Formula, Case, Theory, Remark, ΔM_spin of the FM slab upon adsorption [μB per molecule]
bare (0001)-oriented cobalt surface, "ordered monolayer of the phosphonic acid C12H11O3P (R-PO(OH)2 → RPO3H* + ½ H2, R = biphenyl-4-yl), packing density 3.81 molecules/nm², 2 per supercell", rev-vdW-DF2, not checked against measurements; uncertain by about 0.2 μB, -0.1
bare Ni(111), "ordered monolayer of the alcohol C8H18O (R-OH → RO* + ½ H2, R = octyl), 4.81 molecules per nm², 1 per cell", rev-vdW-DF2, not checked against measurements; uncertain by about 0.2 μB, 0.2